Calculated properties

Formula, Space group, System, Functional, Remark, Result
a-InGaZnO₄, -, "Zn atom (bonded to 4 O; 2.67 Å from the defect) at interstitial H (charge +1; as a hydroxyl; nearest metals Zn at 2.3 Å, Zn at 2.6 Å, Zn at 2.6 Å, Zn at 2.7 Å and Ga at 2.8 Å)", DFT (r2SCAN), such values missed their lab check; a learned potential made the glass, C_Q(⁶⁷Zn) 29.1 MHz; EFG asymmetry parameter η 0.33
SiH₃N(CH₃)₂* on Si-terminated CoSi₂(111), -, -, rev-vdW-DF2, this method missed its lab check, "energy of adsorption (negative = exothermic) -1.00 eV; E_form using CH₄, NH₃, SiH₄ and H₂ gases as references 0.62 eV"
Co + Te system (two neutral atoms in free space), -, "lowest electronic state found, relative to the separated-atom limit", scalar-relativistic LDA, not checked against measurements, interaction potential at an internuclear distance of 2.2 Å -4.293 eV
cubic titanium(IV) carbide, -, "diffusion of interstitial B, path: the lowest for long-range travel", DFT-PBEsol, not checked against measurements, "lowest principal value of the elastic dipole difference, saddle point minus orientation-averaged ground state (positive = expansive) -2.6 eV; intermediate principal value of the saddle-point elastic dipole tensor relative to the orientation-averaged ground state (positive = expansive) 1.7 eV; largest eigenvalue of ΔP_ij = P_ij(saddle) − ⟨P_ij(ground state)⟩ averaged over orientations (positive for lattice expansion) 16.7 eV"
the first transition state in the aqueous cleavage of the Al-O bond of AlF2(H2O)-OAl(OH)2(H2O) (a cluster model of Al2O3) by HF, -, "3 further explicit waters, etchant at 1 mol/L, a path on which the metal first binds the new group; at this point: Al-F forms and H transfer", ωB97M-V/SMD//B3LYP-D4, -, Al–O(leaving group) Wiberg bond index 0.38; IAO net charge q(Al) of the central atom 1.57 e; net atomic charge of the leaving O from IAO population analysis -0.89 e; Al-F WBO (bond being formed) 0.10
H loss from adsorbed CHC to give C2* and H* on β-Mo₂N(001) with Mo/N termination, -, -, rev-vdW-DF2, -, "length of the breaking C-H bond in the transition state 1.62 Å; imaginary frequency of the transition state (magnitude, rigid slab) 855 cm-1; Bader charge on the adsorbate in the transition state (net) -1.25 e; E_ZPE(TS) − E_ZPE(IS) -0.11 eV"
amorphous In-Ga-Zn oxide (In:Ga:Zn = 2:1:3), -, "O atom (bonded to 1 In and 3 Zn; 2.90 Å from the defect) at an O vacancy holding one H (charge -1; as H on metal; the missing O was bonded to 2 In and 2 Zn; nearest metals Zn at 1.9 Å, In at 1.9 Å, Zn at 2.3 Å, In at 2.6 Å and Zn at 3.7 Å)", DFT (r2SCAN), "such values missed their lab check; a learned potential made the glass; it may ionize in a larger cell; metals trap two of the electrons, and in HSE06 such forms are almost never as stable as charge +1", C_Q(¹⁷O) -2.98 MHz; EFG asymmetry parameter η 0.28
adsorbed layer of CH on Si-terminated C54-TiSi₂(111), -, surface cell area 1.36 nm², rev-vdW-DF2, the surface itself rearranges; at best metastable in rev-vdW-DF2, φ (coverage 12.5 nm⁻²) 3.90 eV; Bader net charge per adsorbed species (mean) at 12.5/nm² -1.66 e
regular Si-Si bond near the interface of SiO2 on Si(001) under 1.5% biaxial compression, -, "depth 1.5 Å in Si (interface 1), 1 O + 3 Si coordination", TASK, one site in one model; one charge is only metastable; a lower state of another sort isn't counted; the same calculation in HSE06 missed its lab check, "ε(+2/0) − E_VBM, Si -1.01 eV"
gas-phase reaction Si(nPr)(OMe)3 + HF → SiF(OMe)3 + C3H8, -, -, transition-state theory on CCSD(T)//PBE0-D3(BJ), not checked against measurements; the barrier from the reactants' complex may be much higher, "log10(k′/s⁻¹), with k′ the pseudo-first-order rate constant at 100 Pa co-reactant and 200 °C -14.0; log10(k′/s⁻¹), with k′ the pseudo-first-order rate constant at 100 Pa co-reactant and 300 °C -11.1; log10(k′/s⁻¹), with k′ the pseudo-first-order rate constant at 100 Pa co-reactant and 400 °C -9.1"
S + Tc system (two neutral atoms in free space), -, "lowest electronic state found, relative to the separated-atom limit", scalar-relativistic CCSD(T), not checked against measurements, interaction potential at an internuclear distance of 1.3 Å 24.41 eV; interaction potential at an internuclear distance of 1.4 Å 13.59 eV; interaction potential at an internuclear distance of 1.5 Å 6.809 eV; interaction potential at an internuclear distance of 1.6 Å 2.486 eV; interaction potential at an internuclear distance of 1.8 Å -1.978 eV; interaction potential at an internuclear distance of 2 Å -3.651 eV
Te-doped polar orthorhombic ZrO₂ (Pca2₁) with Te on 3.12% of cation sites, -, "fully relaxed, single Zr₃₁TeO₆₄ SQS", DFT (LDA), not checked against measurements, a 5.224 Å; cell parameter b 5.024 Å; unit-cell dimension along the c axis 5.036 Å
H + In system (two neutral atoms in free space), -, best candidate found for the electronic ground state, scalar-relativistic r²SCAN, -, ΔE from the lowest to the next-lowest electronic configuration found at R = 0.6 Å 0.47 eV; ΔE from the lowest to the next-lowest electronic configuration found at R = 0.7 Å 0.29 eV; ΔE from the lowest to the next-lowest electronic configuration found at R = 0.8 Å 0.03 eV; ΔE from the lowest to the next-lowest electronic configuration found at R = 0.9 Å 0.26 eV; ΔE from the lowest to the next-lowest electronic configuration found at R = 1 Å 0.54 eV; ΔE from the lowest to the next-lowest electronic configuration found at R = 1.1 Å 0.80 eV
CH₃CHCH(a) → CH₃CHC(a) + H(a) on the Al-terminated (110) face of Al₃Ti, -, -, optB88-vdW//rev-vdW-DF2, the same calculation in rev-vdW-DF2 missed its lab check, activation energy from the adsorbed reactant 0.41 eV
α-quartz GeO2, P3121, "B on Ge's site, in its lowest form at each charge", DD-r²SCAN, not checked against measurements, "lowest diagonal component of the elastic dipole tensor in its principal axes, for charge state -1 and a Fermi level at the valence band edge (positive if it swells the crystal) -7.1 eV; middle of the three eigenvalues of the elastic dipole P, charge state q = -1, Fermi level pinned at the VBM, P > 0 for expansion -6.0 eV; highest principal component of the elastic dipole tensor, P_max (charge state -1, Fermi level at the valence band maximum, positive for expansion of the host) -2.8 eV"
gas-phase reaction Ru(Me-amd)2 → Ru(Me-amd) + Me-amd, -, "Me-amd: N,N'-dimethylacetamidinato", ωB97M-V//PBE0-D3(BJ), not checked against measurements; a ground state's spin is unsure, "BDE_298 428.2 kJ/mol; Δ_rG (298 K, 1 bar) 367 kJ/mol; Δ_rG (500 K, 1 bar) 324 kJ/mol; Δ_rG (700 K, 1 bar) 280 kJ/mol"